Calculated properties

rev-vdW-DF2//r²SCAN+rVV10 run on otherwise hydrogen-covered germanium (110) surface, reaction SiH2CH3* + H* → SiH2* + CH4(g) (elimination from an adsorbed fragment; the group's CH3 leaves with the other site's H) at two bonded surface atoms (Ge-SiH2CH3 and Ge-H), surface supercell of 1.36 nm² (remark: not checked against measurements; other bonds change too) finished: reverse barrier from the adsorbed products = 1.48 eV
a mean-field microkinetic model on r²SCAN+rVV10//rev-vdW-DF2 (worse than guessing on published processes) run on three-step thermal ALD of Ni2Al3 with NiCl2, Al(CH3)2Cl and H2 pulses, in that order, on Al-terminated Ni2Al3(10-11), doses: 10 Pa for 2 s then 100 Pa for 10 s then 100 Pa for 10 s, with 5 s purges (remark: this model missed its lab check; growth may be false or begin too cold, as the functionals may put it too far downhill; growth from the precursor alone may be false; self-limited growth, with solid C favoured; the amount may depend on the film's assumed reach) finished: net growth per cycle (GPC) of Al at 300 °C = 9.6 atoms/nm², net growth per cycle (GPC) of Ni at 300 °C = 6.4 atoms/nm²
DD-RSH-CAM run on hexagonal MoTe2, Pt(Mo) finished: zero-phonon line (ZPL) for hole capture at q = -1 = 0.75 eV, dFC (hole capture, initial charge state -1) = 0.17 eV, avg. phonon energy (h⁺ capture at q = -1) = 12 meV, Huang–Rhys factor (lower bound) for hole capture in the -1 charge state = 14.1, classical NMP hole-capture barrier (initial charge state -1) = 0.51 eV, emission maximum assuming radiative hole capture by a center of charge -1 = 0.58 eV
r²SCAN molecular dynamics run on (110) surface of molybdenum, initially bare, with 21.5 hydrogen atoms added per square nanometer, recoil ejection of MoH from the surface, MoH incl. shared ligands, outward surface-normal recoil of 10.29 eV (one trajectory), 10 Mo-Mo, 3 Mo-H, 1 H-Mo surface bonds, Mo 1.17 Å below the top atom, 0.84 nm² cell, 0 K finished: increase in potential energy at t = 111.9 fs = 8.51 eV, increase in potential energy at t = 145.61 fs = 9.08 eV, increase in potential energy at t = 187.99 fs = 9.06 eV
PBEsol ΔSCF on r²SCAN+rVV10 geometries run on bare, unpassivated (10-10) GaN, N atom (in C4H13N2Si; bonded to 2 C and Si, and to Ga of the surface) of reacted SiH(NMe2)3 (split into C4H13N2Si (on Ga and N) and C2H6N (on Ga)), adsorbed at a surface density of 1.01 × 10¹⁴ per cm² (remark: its lab check passed, but had no case like this; other products may be lower) finished: EB(N 1s) (adsorbate-free surface E_vac = 0, calibrated to one experimental line) = 404.70 eV, N 1s core-level shift with respect to the substrate line = 2.62 eV
RPBE on rescaled r²SCAN geometries (VASP) run on Ag [#225], Au substituting for Ag at the (111) coherent twin boundary, relative to the bulk site (remark: not checked against measurements) finished: site energy at 0.0 Å from the fault center (hexagonal stacking) = 0.002 eV, site energy at 2.4 Å from the fault center (cubic stacking) = 0.001 eV
RPBE on r²SCAN geometries run on Nb2N [#162], Cd(i) (remark: not checked against measurements) finished: solution energy of Cd relative to bulk Cd = 7.36 eV
DFT (r2SCAN) run on amorphous In-Zn mixed oxide with a molar In-to-Zn ratio of 1:1, O atom (bonded to 4 Zn at 1.92 to 2.01 Å), undefected host, quenched structure no. 5 (remark: such values missed their lab check; a learned potential made the glass) finished: ¹⁷O NMR quadrupolar coupling parameter C_Q = -2.72 MHz, EFG asymmetry parameter η = 0.57
B3LYP-D4/C-PCM with no outer waters run on Mn(C3H2O4)2(H2O)2²⁻ (aq), octahedral, sextet, ligand bound by 4 carboxyl O; ligand, in any protonation state: malonate finished: length of the O–H bond to the most positive H atom = 0.970 Å, zero-point energy (ZPE) = 405.5 kJ/mol, coordination number of Mn = 6
harmonic transition-state theory on RPBE//rev-vdW-DF2 run on the reaction Ti(N(CH3)2)2Cl2* → Ti(CH3NCH2)(N(CH3)2)Cl2* + H* on Al-terminated Al3Ti(110) precovered with 2.9 N(CH3)2 per nm², 1.4 nm² cell (remark: the layer rearranges into a higher form than its reference, and a lower one may exist; the program warned about an electronic state; may be too fast, as any rise to the separated fragments isn't counted; the reactant is unbound in this method, so this means little) finished: log10(k1/s⁻¹), forward step, T = 200 °C = -0.7, log10(k1/s⁻¹), forward step, T = 300 °C = 1.8, log10(k1/s⁻¹), forward step, T = 400 °C = 3.5
hybrid DFT (HSE06) run on ZB GaAs, Nb(Ga), most stable configuration of each charge state finished: relaxation volume in charge state 0 = 8.2 Å^3, rate of change of formation energy with (001) in-plane biaxial tensile strain at charge 0 = -42 meV/%, dE_f/dε (uniaxial stress ∥ [110], tensile ε > 0, q = 0) = -21 meV/%
hybrid DFT (HSE06) run on m-ZrO2, (La(Zr) + Y(Zr)) complex, charge -1, spin 1/2, about C1 symmetry, nucleus: O with 1 Zr at 2.08 Å, 1 O at 2.14 Å, 1 Y at 2.17 Å and 1 La at 2.31 Å, with the most spin (remark: this charge is never the stable one) finished: p-orbital spin population in the atom's PAW sphere = 0.467 electrons